* unsupported (101) nanosheet comprising 6 cationic layers of t-HfO2 (P42/nmc), indexed on a 3.6 × 3.6 × 5.2 Å cell, with 2 H2O taken up on each face, doped with 2 Al for Hf and 1 O vacancy per 45 Å² cell, dopants in the second cation layer at the face with the lower vacuum level before doping: r2SCAN on r2SCAN+rVV10 geometries (remark: not checked against measurements; includes the doped film's leaving its phase) solution energy E_sol with respect to α-alumina and monoclinic HfO2 0.489 eV per Al